ωB97M-V//ωB97X-D3(BJ) run on gaseous RuOCl3, name: trichlorooxoruthenium finished: Ru 4d share of the orbital emptied by vertical ionization = 51 %, Cl 3p share of the orbital emptied by vertical ionization = 44 %, O 2p share of the orbital emptied by vertical ionization = 4 %, root-mean-square radius of the orbital emptied by vertical ionization = 1.8 Å
ωB97X-D3(BJ) run on transition state of the gas-phase reaction HfCp2Cl2 + Si(OH)(CH3)(OSiH3)2 → Hf(OSi(CH3)(OSiH3)2)CpCl2 + CpH, singlet path; second reactant: a molecular model of a silanol beside a methyl; surface modeled: a low-k organosilicate finished: magnitude of the imaginary frequency = 1230 cm-1, total Hirshfeld charge on the first reactant's atoms = 0.14 e
HSE06 hybrid DFT run on monoclinic diarsenic triselenide [P2₁/c, No. 14], chlorine substitutional on selenium, occupying 4e with 2 As neighbours at an average 2.41 Å (remark: this method missed its lab check) finished: highest stable charge = 1 e, lowest stable charge = -1 e
r2SCAN+rVV10 run on Si0.5Ge0.5(100), with OH on each dimer's Si and H on its Ge, on alternate sides of the row, band of the O-H stretch of OH bonded to Si (4 modes per cell), computational cell 1.2 nm² in area (remark: not checked against measurements; this method's intensities are noisy on Si and Ge, and weak ones by twofold or more; one random arrangement of the alloy) finished: infrared intensity (per cell, field normal to the surface) = 63 km/mol
ωB97M-V//ωB97X-D3(BJ) run on ligand redistribution MoF₅(g) + BH₃(g) → MoHF₄(g) + BH₂F(g) (remark: not checked against measurements) finished: reaction enthalpy at 298 K = -64.2 kJ/mol, Gibbs energy of reaction at 100 °C and 1 bar = -68.6 kJ/mol, Gibbs energy of reaction at 200 °C and 1 bar = -70.0 kJ/mol, Gibbs energy of reaction at 300 °C and 1 bar = -71.3 kJ/mol, Gibbs energy of reaction at 400 °C and 1 bar = -72.7 kJ/mol
RPBE run on Cu at the Σ9 (221)[1-10] symmetric tilt grain boundary in fcc Al, one solute atom per 0.96 nm² (remark: only its sign in r2SCAN was checked against measurements) finished: Rice-Wang change in the work of separation per solute atom (negative if embrittling) (solute left where the cleavage finds it) = 0.37 eV
PBE0-D3(BJ)//ωB97X-D3(BJ) run on reaction CFClI₂(g) + e⁻ → CFClI(g) + I⁻(g) (remark: not checked against measurements) finished: thermochemical threshold energy at 0 K = -1.22 eV
DFT-LDA run on anatase polymorph of TiO₂ doped substitutionally with 1 Lu (for Ti) and interstitially with 1 H per 8 formula units, most stable configuration found, fully relaxed cell, Cm symmetry, parent anatase axes a ≤ b (remark: not checked against measurements; includes local shifts around the defects) finished: mean polar displacement of Ti along a = 0.000 Å, mean polar displacement of Ti along b = 0.031 Å, mean polar displacement of Ti along c = 0.027 Å, ionic polarization from formal charges = 3.4 μC/cm²
ωB97M-V/SMD//B3LYP-D4 with no outer waters run on [SiO₂(OH)₂]²⁻(aq) + C₂H₆O₂(aq) ⇌ [SiO₂(C₂H₅O₂)(OH)]²⁻(aq) + H₂O, ligand, in any protonation state: ethylene glycol (remark: not checked against measurements, and ωB97M-V/SMD's mean absolute error on binding constants is 8.1 log units) finished: log10 of the equilibrium constant at 25 °C = 1.6, standard Gibbs energy of reaction at 25 °C = -9.0 kJ/mol
rev-vdW-DF2 run on elementary step SiFCH₃* + * → SiCH₃* + F* on C54-TiSi₂(111) with Si termination finished: Si-F distance in the transition state (breaking bond) = 2.27 Å, magnitude of the transition state's imaginary frequency (rigid slab) = 166 cm-1, net Bader charge on the adsorbate in the transition state = -0.64 e, zero-point correction to the forward barrier = -0.03 eV
r2SCAN+rVV10 run on 2-atom Au cluster on the Mo(110) surface, putative global minimum, unreacted with the surface (remark: this method missed its lab check) finished: binding energy per atom against isolated adatoms (positive if bound) = 0.03 eV, energy to detach one atom as an isolated adatom = 0.07 eV, energy per atom relative to the bulk metal = -0.36 eV, binding energy per atom against free atoms (positive if bound) = 4.17 eV
rev-vdW-DF2 run on CCHCHCHC/Ru(10-15) finished: shortest bond from adsorbate C to surface Ru = 2.02 Å, longest C-C bond length within the adsorbate = 1.45 Å, longest C-H bond length within the adsorbate = 1.10 Å
RPBE + transition-state theory with a kT/h prefactor run on a C dangling bond (backed by three Si) near the interface of SiO2 on the polar faces of 4H-SiC (model 4), 0.8 Å into the 4H-SiC from interface 2, the C face, (000-1), of 4H-SiC against SiO2, total charge 0, reaction: C• + H2 → C-H + H (remark: one path at one site in one model; the same calculation in HSE06 missed its lab check) finished: log10 of the zero-point-corrected forward rate per second (at 125 °C) = 9.7, log10 of the zero-point-corrected forward rate per second (at 400 °C) = 11.3
PBE0-D3(BJ) on r2SCAN+rVV10 geometries run on hydrogenated amorphous silicon, with 10% H (modelled as H12Si108), reaction Si-Si + HF → Si-F + H-Si of one molecule with one Si-Si bond, at one 2.45 Å bond picked for a low transition state, with the attacked Si bonded to 4 Si, and the leaving Si to 4 Si at angles of 102°, 114° and 118° to the bond (remark: the same calculation in r2SCAN+rVV10 missed its lab check on reaction energies; a learned potential made the glass; some cells of the glass have a lower form) finished: reaction energy (from the free gas and the empty glass, negative if favourable) = -0.76 eV
r2SCAN on r2SCAN+rVV10 geometries run on bare cubic TaN(100), distorted, surface Ta atom (bonded to 5 N, and to Cl of the adsorbate; 0.5 Å below the adsorbate-free surface's top heavy atom) beside reacted SiMe3Cl (split into C3H9Si (on Ta) and Cl (on Ta)), coverage 0.65 per nm² (remark: the thin slab distorts; the surface is metastable, as it has a lower form; other products may be lower) finished: Bader charge of Ta (ground state) = 1.99 e, Bader charge of Ta (with the core hole, counting its charge) = 1.49 e
HSE06-D3(BJ) on r2SCAN+rVV10 geometries run on bilayer of WSSe (S-W-Se from the bottom) on MoSSe (Se-Mo-S from the bottom) in AbA AcA stacking, stacking listed bottom to top, anions in uppercase, layers strained to a common in-plane lattice constant (remark: not checked against measurements; sensitive to the layer spacing, which this method didn't relax) finished: energy relative to AbA BaB stacking = 117.96 meV per unit cell